- the reactant complex of the gas-phase abstraction Ga(C2H5)3 + Cl → Ga(C2H4)(C2H5)2 + HCl, doublet: ωB97M-V//ωB97X-D3(BJ) (remark: not checked against measurements) enthalpy at 298 K relative to the separated reactants -206.6 kJ/mol
- prereaction complex for the ligand exchange MoCl5(g) + In(CH3)3(g) → Mo(CH3)Cl4(g) + In(CH3)2Cl(g), calculated as a doublet: PBE0-D3(BJ)//ωB97X-D3(BJ) (remark: not checked against measurements) enthalpy at 298 K relative to the separated reactants -28.3 kJ/mol